Simulation summary

crystal & symmetry & functional & result \\
\hline
CoNi$_{3}$GeSi$_{3}$ & Pm, no. 6 & PBEsol & E$_{form}$ -0.52 eV/atom \\
Ba$_{2}$PbTiO$_{6}$ & P4mm, no. 99 & PBE & computed E$_{g}$ (direct) 1.289 eV \\